Simulation summary

When the rock-salt NaBr(001) surface (film 15.1 angstroms in thickness) is calculated with GGA-PBE, the ionization potential is 6.40 eV.
When a Mo-on-Mn substitution in tetragonal SmMn$_{2}$Si$_{2}$ (I4/mmm) (doped with 10% molybdenum, biaxially strained by -3% in the ordered crystal's own (001) plane) is calculated with GGA-PBEsol, the lattice constant a is 3.762 Å, the lattice constant c is 10.81 Å, the mean distance from the doped site to its 4 nearest neighbours is 2.464 Å and the change in volume per atom is 1.123 %.
When monoclinic ordered Hf$_{0.5}$Zr$_{0.5}$N (C2/m) is calculated with PET-OMAD-S (machine-learned potential), the volume is 11.6 Å³ per atom.
We ran PBE0@PBE on the orthorhombic SrI$_{2}$(001) surface (Pnma) (film 12.8 angstroms in thickness) and found that its electron affinity is 2.86 eV.